DFT results

| Compound | Case | Method | Remark | Result |
|---|---|---|---|---|
| aluminum nitride AlN | Be<sub>Al</sub>–Ti<sub>Al</sub> complex, charge -1, spin 1/2, about Cs symmetry, nucleus: N with 1 Be at 1.83 Å, 2 Al at 1.85 Å and 1 Ti at 1.91 Å, 1.91 Å from the atom with the most spin | r2SCAN on HSE06 geometries | in a test radical the isotropic part was over 25% off the all-electron value | isotropic ¹⁴N hfcc -3.65 MHz; dipolar hyperfine coupling T of ¹⁴N (A∥ = A<sub>iso</sub> + 2T) 0.15 MHz |
| gallium nitride GaN | point defect Rh<sub>i</sub>, charge +2, spin 1/2, about Cs symmetry, nucleus: N with 4 Ga at 1.94 to 2.06 Å and 1 Rh at 2.28 Å, 2.28 Å from the atom with the most spin | PBEsol on HSE06 geometries | - | isotropic ¹⁴N hfcc 40.9 MHz; dipolar hyperfine coupling T of ¹⁴N (A∥ = A<sub>iso</sub> + 2T) 5.13 MHz; ¹⁴N quadrupole coupling constant e²qQ/h 0.88 MHz; Voronoi spin population of the atom 0.112 electrons |